First-principles data

[Bi(HO2)(OH)(H2O)3]⁺ cation in water, roughly square pyramidal, singlet, ligand bound by 1 O, protonated at O; ligand, in any protonation state: peroxide | B3LYP-D4/C-PCM with 12 explicit outer waters | average distance from bismuth to the oxygen donor atoms of the ligand: 2.231 angstrom | mean bond length ⟨Bi–OH⟩: 2.143 angstrom | d_avg(Bi–OH₂): 2.521 angstrom | total number of HBs donated to the outer solvating waters: 8 | H-bond count with outer waters (solute as acceptor): 5